Computed values

Crystal; Case; Method; Remark; Result
the gas-phase ligand exchange Rh(CH2CHCH2)(CO)2 + AlH3 → RhH(CO)2 + AlH2(CH2CHCH2); -; ωB97M-V//ωB97X-D3(BJ); not checked against measurements; relative enthalpy ΔH of the singlet TS in step 1 of 2 at 298 K (separated reactants as zero) -68.2 kJ/mol
addition reaction WO2Cl2 + NH3 → W(NH2O)(OH)Cl2 in the gas phase; -; ωB97M-V//ωB97X-D3(BJ); "not checked against measurements; DFT didn't confirm the whole path; part of the path wasn't followed, so the barrier may be higher; strong spin-orbit coupling is left out"; relative enthalpy ΔH of the singlet TS in step 2 of 2 at 298 K (separated reactants as zero) 363.1 kJ/mol
gas-phase oxidative addition Ru(Me-amd)2(CO) + HCl → RuH(Me-amd)2Cl(CO); Me-amd: N,N'-dimethylacetamidinate; PW6B95-D3(BJ)//ωB97X-D3(BJ); "the same calculation in ωB97M-V missed its lab check on activation energies; part of the path wasn't followed, so the barrier may be higher; one step's saddle wasn't found in DFT"; relative enthalpy ΔH of the singlet TS in step 1 of 2 at 298 K (separated reactants as zero) -15.8 kJ/mol
vapor-phase conversion of B(CH3)3 and Zn(C2H5)2 into B(CH2CH3)(CH3)2 and Zn(C2H5)(CH3) by exchange of ligands; -; PW6B95-D3(BJ)//ωB97X-D3(BJ); not checked against measurements; relative enthalpy ΔH of the singlet TS in step 2 of 2 at 298 K (separated reactants as zero) 5.1 kJ/mol
the gas-phase silylation IrCl3 + SiH4 → Ir(SiH3)Cl2 + HCl; -; PBE0-D3(BJ)//ωB97X-D3(BJ); "not checked against measurements; strong spin-orbit coupling is left out"; enthalpy change from the isolated reactants to the transition state of step 2 of 2 on the S = 1 surface at 298 K -61.4 kJ/mol
addition reaction MoOF4 + BCl3 → Mo(BCl2O)ClF4 in the gas phase; -; PW6B95-D3(BJ)//ωB97X-D3(BJ); not checked against measurements; relative enthalpy ΔH of the singlet TS in step 1 of 2 at 298 K (separated reactants as zero) 62.6 kJ/mol
vapor-phase conversion of CrO2Cl2 and BH3 into CrH(O)2Cl and BH2Cl by exchange of ligands; -; PBE0-D3(BJ)//ωB97X-D3(BJ); not checked against measurements; relative enthalpy ΔH of the singlet TS in step 1 of 2 at 298 K (separated reactants as zero) -20.7 kJ/mol
gas-phase oxidative addition of H2 to Rh(CH2CHCH2)(CO)2 to form RhH2(CH2CHCH2)(CO)2; -; ωB97M-V//ωB97X-D3(BJ); this method missed its lab check on activation energies; relative enthalpy ΔH of the singlet TS in step 1 of 2 at 298 K (separated reactants as zero) 35.0 kJ/mol
gas-phase ligand exchange Cu(P(CH3)3)(acac) + AlH3 → CuH(P(CH3)3) + AlH2(acac); acac: acetylacetonate; r²SCAN-D4//ωB97X-D3(BJ); not checked against measurements; relative enthalpy ΔH of the singlet TS in step 2 of 2 at 298 K (separated reactants as zero) -167.8 kJ/mol
the gas-phase silylation RhCl(PF3)2 + Si2H6 → Rh(SiH3)(PF3)2 + SiH3Cl; -; ωB97M-V//ωB97X-D3(BJ); "not checked against measurements; a far lower saddle may exist"; relative enthalpy ΔH of the singlet TS in step 2 of 2 at 298 K (separated reactants as zero) -94.6 kJ/mol
the gas-phase ligand exchange MoOF4 + AlH(CH3)2 → MoH(O)F3 + Al(CH3)2F; -; PW6B95-D3(BJ)//ωB97X-D3(BJ) (ωB97X-V for some structures); not checked against measurements; relative enthalpy ΔH of the singlet TS in step 2 of 2 at 298 K (separated reactants as zero) -101.0 kJ/mol
addition reaction MoO2Cl2 + NH3 → Mo(NH2O)(OH)Cl2 in the gas phase; -; PBE0-D3(BJ)//ωB97X-D3(BJ); "not checked against measurements; spin-contaminated; part of the path wasn't followed, so the barrier may be higher"; relative enthalpy ΔH of the singlet TS in step 1 of 2 at 298 K (separated reactants as zero) 238.4 kJ/mol
the gas-phase oxidative addition RhCl(PF3) + SiH4 → RhH(SiH3)Cl(PF3); -; r²SCAN-D4//ωB97X-D3(BJ); the same calculation in ωB97M-V missed its lab check on activation energies; enthalpy change from the isolated reactants to the transition state of step 2 of 2 on the S = 1 surface at 298 K -5.9 kJ/mol
the gas-phase oxidative addition PtCl2(CO) + H2 → PtH2Cl2(CO); -; ωB97M-V//ωB97X-D3(BJ); this method missed its lab check on activation energies; relative enthalpy ΔH of the singlet TS in step 2 of 2 at 298 K (separated reactants as zero) -14.3 kJ/mol
the gas-phase ligand exchange Cu(dmap)2 + BH3 → CuH(dmap) + BH2OCH(CH2N(CH3)2)(CH3); dmap: 1-dimethylamino-2-propoxide; r²SCAN-D4//ωB97X-D3(BJ); not checked against measurements; transition-state enthalpy at 298 K (relative to the separated reactants, doublet path, step 1 of 2) -140.3 kJ/mol
vapor-phase conversion of TiBr4 and SiH2Cl2 into TiHBr3 and SiHBrCl2 by exchange of ligands; -; CCSD(T)//ωB97X-D3(BJ); "not checked against measurements; part of the path wasn't followed, so the barrier may be higher; its basis overbinds saddles with such heavy atoms, so the barrier is probably too low"; singlet TS enthalpy at 298 K with respect to the isolated reactants 111.0 kJ/mol
gas-phase ligand exchange Ni(CH2CHCH2)Cp + AlH3 → NiH(CH2CHCH2) + AlH2Cp; -; PW6B95-D3(BJ)//ωB97X-D3(BJ); not checked against measurements; relative enthalpy ΔH of the singlet TS in step 1 of 2 at 298 K (separated reactants as zero) -14.6 kJ/mol
the gas-phase addition MoO2I2 + NH3 → Mo(NH2O)(OH)I2; -; r²SCAN-D4//ωB97X-D3(BJ); "not checked against measurements; part of the path wasn't followed, so the barrier may be higher"; enthalpy change from the isolated reactants to the transition state of step 1 of 2 on the S = 1 surface at 298 K 272.5 kJ/mol
gas-phase ligand exchange Ni(EtCp)2 + AlH3 → NiH(EtCp) + AlH2(EtCp); -; r²SCAN-D4//ωB97X-D3(BJ); not checked against measurements; enthalpy change from the isolated reactants to the transition state of step 1 of 2 on the S = 1 surface at 298 K -17.5 kJ/mol
MoO3 + CO → MoO2 + CO2 (O transfer, gas phase); -; PW6B95-D3(BJ)//ωB97X-D3(BJ); "the same calculation in ωB97M-V missed its lab check on activation energies; the saddle lies below the separated products; part of the path wasn't followed, so the barrier may be higher"; singlet TS enthalpy at 298 K with respect to the isolated reactants -53.6 kJ/mol
gas-phase oxidative addition of SiH4 to RhCl(CO)2 to form RhH(SiH3)Cl(CO)2; -; PW6B95-D3(BJ)//ωB97X-D3(BJ); "the same calculation in ωB97M-V missed its lab check on activation energies; a lower saddle may exist"; relative enthalpy ΔH of the singlet TS in step 2 of 2 at 298 K (separated reactants as zero) -59.2 kJ/mol
vapor-phase conversion of RuCl2(CO)3 and BH3 into RuHCl(CO)3 and BH2Cl by exchange of ligands; -; PBE0-D3(BJ)//ωB97X-D3(BJ); not checked against measurements; relative enthalpy ΔH of the singlet TS in step 2 of 2 at 298 K (separated reactants as zero) -101.8 kJ/mol
gas-phase ligand exchange Rh(acac)3 + BH3 → RhH(acac)2 + BH2OC(CH3)(CHC(CH3)(O)); acac: acetylacetonate; r²SCAN-D4//ωB97X-D3(BJ); not checked against measurements; relative enthalpy ΔH of the singlet TS in step 1 of 2 at 298 K (separated reactants as zero) -1.1 kJ/mol
the gas-phase protolysis Rh(CH2CHCH2)(CO)2 + HI → RhI(CO)2 + CH3CHCH2; -; ωB97M-V//ωB97X-D3(BJ); this method missed its lab check on activation energies; relative enthalpy ΔH of the singlet TS in step 2 of 2 at 298 K (separated reactants as zero) 18.2 kJ/mol